Simulation summary

Q: What does DFT (PBEsol) give for a gallium dopant on an aluminum site in MoNiCuAl in No. 47 (with 12.5% gallium)?
A: The density of states N(E) averaged over approximately EF ± 0.4 eV is 0.959 states/eV per atom.

Q: What does AM05 give for Ga substituting for As in SrPtAs in P63/mmc (1 in 8) (remark: doubtful)?
A: The density of states N(E) averaged over approximately EF ± 0.4 eV is 0.508 states/eV per atom.

Q: What does DFT (PBE) give for a zirconium dopant on a hafnium site (next to 6 N) in Hf₃CN₂ in No. 164 (biaxially strained by +0.8% in the (0001) plane ({111} in cubic notation), 16.7% replaced by zirconium)?
A: The density of states N(E) averaged over approximately EF ± 0.4 eV is 0.274 states/eV per atom.

Q: What does DFT (PBEsol) give for a neutral missing beryllium atom in BeGeCTe in No. 24 (biaxial ε∥ = +3%, (010) plane in the ordered lattice's basis, cell size 32 atoms) (remark: doubtful: the average over energy may be far from the value at the Fermi level itself, and can even change the other way)?
A: The density of states N(E) averaged over approximately EF ± 0.4 eV is 0.240 states/eV per atom.

Task: estimate the DFT (PBEsol) result for ordered Al₀.₅Ga₀.₅ in No. 123.
Answer: density of states N(E) averaged over approximately EF ± 0.4 eV 0.379 states/eV per atom

Q: What does DFT (r2SCAN) give for a neutral missing nickel atom (10-fold site) in Th₂Ni₁₇ in No. 194 (38-atom host supercell)?
A: The density of states N(E) averaged over approximately EF ± 0.4 eV is 1.057 states/eV per atom, the spin polarization ratio near the Fermi energy is -61.38 %, the total spin moment per cell is 14.49 μB and the maximum site-projected spin moment is 0.622 μB.

Q: What does optB88-vdW give for a neutral Te vacancy in TaWS3Te in P3m1 (24-atom cell)?
A: The density of states N(E) averaged over approximately EF ± 0.4 eV is 0.398 states/eV per atom.

Task: estimate the DFT (LDA) result for a cadmium dopant on an aluminum site in GaAlNAs in No. 156 ((0001) biaxial strain ε∥ = -1% (ordered-cell indexing), 1 of 9 sublattice sites).
Answer: density of states N(E) averaged over approximately EF ± 0.4 eV 0.159 states/eV per atom

Task: estimate the DFT (r2SCAN) result for Cu substituting for Co (6-fold site) in Co2PdNiGe4 in Pm (12.5% Cu).
Answer: density of states N(E) averaged over approximately EF ± 0.4 eV 0.326 states/eV per atom

Q: What does DFT (LDA) give for an yttrium dopant on a scandium site in ScTe (scandium monotelluride) in No. 194 (with 25% yttrium)?
A: The density of states N(E) averaged over approximately EF ± 0.4 eV is 0.522 states/eV per atom.

Q: What does DFT (LDA) give for a silicon dopant on an indium site (site 2 of 2) in ordered In₀.₅Ga₀.₅As₀.₂₅Sb₀.₇₅ in No. 160 (substituted fraction x = 1/8)?
A: The density of states N(E) averaged over approximately EF ± 0.4 eV is 0.105 states/eV per atom.

Task: estimate the DFT (PBEsol) result for As substituting for Si (3-fold site) in SiSn in Ama2 (1 in 16).
Answer: density of states N(E) averaged over approximately EF ± 0.4 eV 0.406 states/eV per atom

Task: estimate the PBE+D3 result for LiAgSnSb2 in P-4m2.
Answer: density of states N(E) averaged over approximately EF ± 0.4 eV 0.202 states/eV per atom

Q: What does DFT (PBE) give for a substitutional indium impurity in 2H-silver (with 4.17% indium)?
A: The density of states N(E) averaged over approximately EF ± 0.4 eV is 0.297 states/eV per atom.

Q: What does DFT (r2SCAN) give for Mg₅Pb in No. 189?
A: The density of states N(E) averaged over approximately EF ± 0.4 eV is 0.395 states/eV per atom.

Task: estimate the DFT (PBEsol) result for ordered Ni₂Ge₀.₅Si₀.₅ in No. 31.
Answer: density of states N(E) averaged over approximately EF ± 0.4 eV 0.438 states/eV per atom

Task: estimate the DFT (PBEsol) result for TaTi₃Si₃Ge in No. 25 (-1.2% biaxial strain in the (001) plane, indexed on the ordered cell).
Answer: density of states N(E) averaged over approximately EF ± 0.4 eV 0.580 states/eV per atom

Q: What does DFT (PBEsol) give for a hafnium dopant on a niobium site in TaNb₂P₃ in No. 187 (substituted fraction x = 1/8)?
A: The density of states N(E) averaged over approximately EF ± 0.4 eV is 0.339 states/eV per atom.

Task: estimate the DFT (r2SCAN) result for a neutral Li vacancy in LiHg3 in P63/mmc (24-atom cell) (remark: doubtful).
Answer: density of states N(E) averaged over approximately EF ± 0.4 eV 0.268 states/eV per atom

Q: What does vdW-DF give for a neutral missing vanadium atom in WVS₃Se in No. 156 (24-atom host supercell)?
A: The density of states N(E) averaged over approximately EF ± 0.4 eV is 0.345 states/eV per atom.

Task: estimate the GFN1-xTB (tight binding) result for ZrWS₂ in No. 25 (remark: doubtful: it relaxed to a cell whose proportions differ from the given one's by over 8%).
Answer: density of states N(E) averaged over approximately EF ± 0.4 eV 0.922 states/eV per atom

Task: estimate the DFT (PBE) result for Li₂PdAl in No. 216 (remark: doubtful).
Answer: density of states N(E) averaged over approximately EF ± 0.4 eV 0.378 states/eV per atom

Q: What does DFT (PBEsol) give for CrIr₃Si₄ in No. 146?
A: The density of states N(E) averaged over approximately EF ± 0.4 eV is 0.568 states/eV per atom, the spin polarization ratio near the Fermi energy is 4.81 % and the maximum site-projected spin moment is 0.422 μB.

Q: What does WC give for Ag substituting for Pd in SrPd2As2 in I4/mmm (25% Ag)?
A: The density of states N(E) averaged over approximately EF ± 0.4 eV is 0.353 states/eV per atom.